Calculated properties

* Mn substituting for Al at the coincidence interface of RuAl(110) with Si-terminated 3C-SiC(111), most stable site, one solute atom per 1.64 nm², matched at 13:20 surface cells, rotated by 16.1°, SiC strained by 0.8% and -1.3%: r2SCAN (remark: an idealized interface, with no sites tried inside the SiC) distance from the Mn solute to the nearest Ru atom 2.55 Å, distance from the Mn solute to the nearest Al atom 2.84 Å, Bader charge of the Mn solute 0.71 e, μ_Hirshfeld(Mn solute) 3.13 μB, V_Vor(Mn solute) 13.6 Å^3